First-principles data

Calculations on Ga₅N₄As [No. 8] with GGA-PBE yield a D_calc of 5.829 g/cc, an average nearest-neighbor distance ⟨dNN⟩ of 2.027 Å, a lattice parameter along the a axis of 11.23 Å, a b of 3.368 Å, a c of 8.322 Å and a lattice parameter β (conventional cell) of 119.8 deg.